Simulation summary

Calculations on TiNbO4 (Imm2) with PBE yield a V/N of 18.5 Å^3/atom.
Calculations on 1T-platinum ditelluride with LDA (remark: without LO-TO splitting) yield a maximum zone-center phonon frequency (no LO-TO splitting) of 172 cm^-1.